[DFT (r2SCAN)] As1 B2 N1 (P-4m2), +1% (001) biaxial strain: energy relative to the unstrained cell = 2.630 meV/atom, mean in-plane stress, positive in tension = 4.347 GPa
[DFT (PBEsol)] Cs2 Se3 Ti1 (Cmcm), -2% (010) biaxial strain (remark: without LO-TO splitting): highest zone-center phonon frequency = 350 cm-1
[PET-OMAD-S (machine-learned potential)] As3 Ga2 In2 P1 (R3m), +3% (10-10) biaxial strain: volume = 25.7 Å³/atom
[DFT (r2SCAN)] As4 Ge2 K3 Rb1 (Cm), [100] axis strained uniaxially by -2%: volume = 31.3 Å³/atom
[hybrid DFT (HSE06)] Cu2 S1 Se1 Sn1 Te2 Zn1 (Cm) (remark: doubtful): calculated smallest direct gap = 0.487 eV
[DFT (PBEsol)] Au1 Cu1 Hf1 Pt1 (I-4m2): elastic Debye temperature = 223.3 K
[mBEEF] Ge3 Ni1 Pd2 Ti3 (Amm2): calculated band gap = 0.00 eV
[PET-MAD-S 1.6+D3(BJ) (machine-learned potential)] Cd1 Fr2 H4 (I4/mmm), +3.6% shear deformation between [001] and [110] (remark: doubtful: it relaxed to a cell whose proportions differ from the given one's by over 8%): energy relative to the unstrained cell = 3.121 meV/atom, shear stress = 0.634 GPa